{"compound": "oxygen solute at the Σ3[1-10](112) symmetrical tilt grain boundary in body-centered cubic tantalum", "system": "1 solute atom per 0.80 nm²", "method": "DFT-r2SCAN", "remark": "not checked against measurements; the host has moments that may be an artifact", "free-surface segregation energy from an interstitial site in bulk Ta (negative if bound) (solute at its most stable site on either fracture surface) [eV]": -1.25}